{"compound": "tetragonal LiAgSc₂Se₄", "space_group": "I-4, #82", "method": "PET-OMAD-S (machine-learned potential)", "formation enthalpy [eV/atom]": -1.17}
{"compound": "monoclinic Zr₃TiCo₄Ge₄", "space_group": "Pm, #6", "method": "PET-OMat-S (machine-learned potential)", "formation enthalpy [eV/atom]": -0.69}
{"compound": "tetragonal SrMgZn", "space_group": "P4/nmm, #129", "method": "PBEsol", "formation enthalpy [eV/atom]": -0.15}
{"compound": "Y6BS5", "space_group": "C2/m", "method": "SG4", "remark": "doubtful: it includes the strain energy of another functional's geometry", "formation enthalpy [eV/atom]": -1.84}
{"compound": "trigonal Hf₂ZrRu₉C₃", "space_group": "P-3m1, #164", "method": "SevenNet-l3i5 (machine-learned potential)", "formation enthalpy [eV/atom]": -0.37}
{"compound": "orthorhombic Rb₂Na₄AsP", "space_group": "Pmm2, #25", "method": "PBEsol", "formation enthalpy [eV/atom]": -0.31}
{"compound": "SrCl4", "space_group": "P-1", "method": "HSE06", "formation enthalpy [eV/atom]": -1.53}
{"compound": "trigonal Pb₃P₂Se₆", "space_group": "P-3, #147", "method": "TM", "formation enthalpy [eV/atom]": -0.30}
{"compound": "Cs4K4TeSe3", "space_group": "I4mm", "method": "PET-OMat-S (machine-learned potential)", "formation enthalpy [eV/atom]": -1.07}
{"compound": "tetragonal CaAu₄Ag₂", "space_group": "I4/mmm, #139", "method": "r2SCAN+SOC", "remark": "doubtful: it includes the strain energy of another functional's geometry", "formation enthalpy [eV/atom]": -0.37}
{"compound": "TiZnBi", "space_group": "I4/mmm", "method": "r2SCAN", "formation enthalpy [eV/atom]": -0.21}
{"compound": "monoclinic In₆Ga₂TeSe₅S₂", "space_group": "Cm, #8", "method": "MACE-MPA-0+D3(BJ) (machine-learned potential)", "formation enthalpy [eV/atom]": -0.50}
{"compound": "monoclinic Li₂TaO₃", "space_group": "C2/m, #12", "method": "HSE06", "formation enthalpy [eV/atom]": -2.48}
{"compound": "Ta3Mo", "space_group": "Immm", "method": "r2SCAN+SOC", "remark": "doubtful: it includes the strain energy of another functional's geometry", "formation enthalpy [eV/atom]": -0.12}
{"compound": "tetragonal KNaTa₂O₆", "space_group": "P4/mmm, #123", "method": "RPA@r2SCAN", "formation enthalpy [eV/atom]": -2.86}
{"compound": "orthorhombic Bi₂SeSCl₂", "space_group": "Pmc2₁, #26", "method": "rev-vdW-DF2", "formation enthalpy [eV/atom]": -0.76}